r2SCAN+U gives TiV₂O₆ (space group P4₂/mnm) a crystal density of 4.52 g/cm³ and an energy relative to competing phases of 19 meV per atom.
r²SCAN predicts that the (110) surface of Ti2Fe4SnSi (space group P4/mmm) (remark: may be polar) has a surface energy σ of 2.19 J/m².